Computed values

When scandium fluoride (100) [Pm-3m] with a titanium trialuminide (001) [I4/mmm] overlayer is calculated with r²SCAN+rVV10 with HSE06 band edges (remark: this method failed a lab check: a barrier's change between two metals on one substrate), the n-type Schottky barrier height is 1.58 eV and the p-type Schottky barrier height is 7.21 eV.